Simulation summary

Within r²SCAN, orthorhombic CsZnAlF₆ (space group Imma) is found to have a magnetization M of 0.0 μB per atom.

Within r2SCAN+rVV10, monoclinic LiWO₃(OH)·H₂O (space group Pc) is found to have a magnetization M of 0.0 μB per atom.

Within r2SCAN+rVV10, orthorhombic ordered Cd₀.₂₅Zn₀.₇₅O (space group Pmn2₁) is found to have a magnetization M of 0.0 μB per atom.

Within PBEsol, LiNbO3-type lithium osmate is found to have a magnetization M of 0.0 μB per atom.

AuInO2 (space group R-3m) was studied in vdW-DF-cx, where its magnetization M equals 0.0 μB per atom.

tetragonal AgP₃ (space group I4̄2d) was studied in r²SCAN, where its magnetization M equals 0.0 μB per atom.

orthorhombic BaNb₂O₆ (barium metaniobate) (space group Pbcn) was studied in r2SCAN+rVV10, where its magnetization M equals 0.0 μB per atom.

Within PBEsol, Sr2GaSiC6 (space group P-6m2) is found to have a magnetization M of 0.0 μB per atom.

Within HSE06+D3, tetragonal CsSn₂Br₅ (space group I4/mcm) is found to have a magnetization M of 0.0 μB per atom.

monoclinic Bi₂Se₃ (bismuth triselenide) (space group C2/m) was studied in r2SCAN+rVV10, where its magnetization M equals 0.0 μB per atom.

Within r²SCAN, orthorhombic FeIrB₄ (space group Pmm2) is found to have a magnetization M of 0.2 μB per atom.

orthorhombic CDA was studied in r2SCAN+rVV10, where its magnetization M equals 0.0 μB per atom.